Simulation summary

With DFT-r2SCAN, we obtain for a nitrogen-for-sulfur substitution (N_S) (site 3 of 3) in ordered SnS1.5Se0.5 [Imm2] (substituted fraction x = 1/12) a net spin magnetisation per cell of 0.998 μ_B.